DFT results

HISS run on AuCuF6 in P21/c finished: electron effective mass m* = 0.60 m_0
r2SCAN meta-GGA run on tetragonal ZrPd2Ag (110) surface in No. 123, thickness t = 9.7 Å finished: vacuum work function = 4.30 eV
HSE06 hybrid DFT run on tetragonal Fe5Pt3Pd2 in No. 123 (remark: doubtful: it includes the strain energy of another functional's geometry) finished: formation energy per atom = -0.43 eV per atom
DFT-LDA run on orthorhombic AgZn4 (001) surface in No. 71, thickness t = 20.4 Å finished: electronic DOS in a window of about ±0.2 eV centered on the Fermi energy = 0.349 states/eV per atom